Computed values

Within HSE06@PBE, AlB2InP4 [Amm2] ([001] axis strained uniaxially by +1%) (remark: doubtful: the step to a band edge, which was taken from another method's bands, may not hold here) is found to have a calculated band gap of 0.97 eV.